First-principles data

Compound	Symmetry	Case	Functional	Remark	Transverse ordinary magnetoresistance Δρ/ρ_0 (three-axis mean, B × mean free path = 100 T·nm) [%]	Transverse ordinary magnetoresistance Δρ/ρ_0 (three-axis mean, B × mean free path = 1000 T·nm) [%]	Longitudinal orbital magnetoresistance Δρ/ρ at Bℓ = 100 T nm, averaged over three axes [%]	Longitudinal orbital magnetoresistance Δρ/ρ at Bℓ = 1000 T nm, averaged over three axes [%]
hexagonal Cs	P6_3/mmc	r²SCAN geometry	LAK + Boltzmann transport with a constant mean free path	not checked against measurements	0.11	1.9	0.041	0.67
milotaite (PdSbSe)	-	r²SCAN geometry	LAK + Boltzmann transport with a constant mean free path	not checked against measurements	1.7	62	0.80	20
hexagonal BaCuP	P6_3/mmc	r²SCAN geometry	PBEsol + Boltzmann transport with a constant mean free path	not checked against measurements	1.4	67	0.064	1.5
PdTl2	I4/mcm	r2SCAN structure	LAK + Boltzmann transport with a constant mean free path	not checked against measurements	3.0	87	1.4	28
A15 Mo3Pt	-	r²SCAN geometry	r2SCAN + Boltzmann transport with a constant mean free path	not checked against measurements; the lattice has imaginary phonons at 295 K in one or more functionals	4.3	73	1.6	20
L10 PtZn	P4/mmm	r²SCAN geometry	LAK + Boltzmann transport with a constant mean free path	not checked against measurements	0.35	17	0.075	1.7
ThCr2Si2-type SrCo2Si2	-	r²SCAN geometry	r2SCAN+SOC + Boltzmann transport with a constant mean free path	not checked against measurements	0.46	15	0.067	1.8
cubic La2C3	I-43d	r²SCAN geometry	PBEsol + Boltzmann transport with a constant mean free path	not checked against measurements	3.5	84	1.3	21
half-Heusler MgCuBi	-	r²SCAN geometry	r2SCAN+SOC + Boltzmann transport with a constant mean free path	not checked against measurements	1.1	44	0.17	3.4
AlB2-type LuB2	-	r²SCAN geometry	PBEsol + Boltzmann transport with a constant mean free path	not checked against measurements	0.31	17	0.15	8.2
LuNiSn4	Cmmm	r2SCAN structure, axes a < c < b	r2SCAN + Boltzmann transport with a constant mean free path	not checked against measurements	6.3	120	2.7	29
spinel CuRh2S4	Fd-3m	r²SCAN geometry	PBEsol + Boltzmann transport with a constant mean free path	not checked against measurements	2.1	62	1.2	24
L12 Pd3Sn	Pm-3m	r2SCAN structure	r2SCAN+SOC + Boltzmann transport with a constant mean free path	not checked against measurements	2.3	110	1.9	57
1T-IrTe2	-	r²SCAN geometry	PBEsol + Boltzmann transport with a constant mean free path	not checked against measurements; without dispersion, so weakly bound layers or chains may lie too far apart	0.72	25	0.61	27
tetragonal Pt3Ge	I4/mcm	r²SCAN geometry	r2SCAN+SOC + Boltzmann transport with a constant mean free path	not checked against measurements; the lattice has imaginary phonons at 295 K in one or more functionals	4.2	160	0.63	10
hexagonal Lu3Ni8Al	P6_3/mmc	r²SCAN geometry	LAK + Boltzmann transport with a constant mean free path	not checked against measurements	4.5	83	2.1	25
monoclinic Nb2PdS6	C2/m	r2SCAN-relaxed structure, b < c < a	PBEsol + Boltzmann transport with a constant mean free path	not checked against measurements; without dispersion, so weakly bound layers or chains may lie too far apart; it has a gap, or nearly one, in some functional, so may be no metal	1.7	40	2.3	40
antiperovskite La3PbC	-	r²SCAN geometry	r2SCAN + Boltzmann transport with a constant mean free path	not checked against measurements	0.83	19	0.16	2.0
tetragonal Ca5Ag3	I4/mcm	r²SCAN geometry	r2SCAN + Boltzmann transport with a constant mean free path	not checked against measurements	8.0	130	4.9	54
tetragonal RuAl2	I4/mmm	r²SCAN geometry	r2SCAN+SOC + Boltzmann transport with a constant mean free path	not checked against measurements; its Fermi surface is small, so slight doping could change this greatly; it has a gap, or nearly one, in some functional, so may be no metal	4.1	280	0.25	3.9
cubic Laves phase Al2Y	-	r²SCAN geometry	PBEsol + Boltzmann transport with a constant mean free path	not checked against measurements	1.8	45	1.2	23
orthorhombic IrIn3	Pnma	DFT-r2SCAN optimised structure, c_0 < a_0 < b_0	LAK + Boltzmann transport with a constant mean free path	not checked against measurements	3.1	74	2.2	38
orthorhombic CaIrSn2	Cmcm	r2SCAN-optimized geometry with lattice parameters a < c < b	r2SCAN + Boltzmann transport with a constant mean free path	not checked against measurements	1.6	38	0.48	9.5
LiMo6S8	R-3	r2SCAN structure	r2SCAN+SOC + Boltzmann transport with a constant mean free path	not checked against measurements	1.9	48	1.1	27
B19 AuCd	Pmma	r2SCAN structure, axes b < a < c	r2SCAN + Boltzmann transport with a constant mean free path	not checked against measurements	1.5	31	0.51	9.2
hexagonal Pt2B	P6_3/mmc	r²SCAN geometry	r2SCAN+SOC + Boltzmann transport with a constant mean free path	not checked against measurements; the lattice has imaginary phonons at 295 K in one or more functionals	0.86	29	0.31	7.3
hexagonal CaCuBi	P6_3/mmc	r²SCAN geometry	LAK + Boltzmann transport with a constant mean free path	not checked against measurements; without dispersion, so weakly bound layers or chains may lie too far apart; its Fermi surface is small, so slight doping could change this greatly; it has a gap, or nearly one, in some functional, so may be no metal	7.1	310	0.88	9.8
tetragonal Ca2Au2Pb	P4/mbm	r²SCAN geometry	PBEsol + Boltzmann transport with a constant mean free path	not checked against measurements	2.6	37	0.74	8.6
D022 Al3V	I4/mmm	r²SCAN geometry	r2SCAN + Boltzmann transport with a constant mean free path	not checked against measurements	2.9	97	0.65	10
LaPtAl	Pnma	r2SCAN structure, axes b < a < c	r2SCAN+SOC + Boltzmann transport with a constant mean free path	not checked against measurements	4.0	92	1.6	25
hexagonal Li2Ni12P7	P-6	r²SCAN geometry	HSE06 + Boltzmann transport with a constant mean free path	not checked against measurements	1.8	63	0.84	21
La3Pt2	R-3	r2SCAN structure	r2SCAN+SOC + Boltzmann transport with a constant mean free path	not checked against measurements	5.6	120	3.0	52